Computed values

formula, case, theory, remark, transition level above valence band of amorphous HfO2 (+3/+2) [eV]
oxygen-vacancy–sulfur complex near the interface of an amorphous HfO₂ film on amorphous SiO₂, "a-HfO₂ side of interface 1, d = 0.3 Å", HSE06, one site in one model; a metastable level; includes a wider rearrangement of the stack; an unsure charge correction; this method missed its lab check, 1.22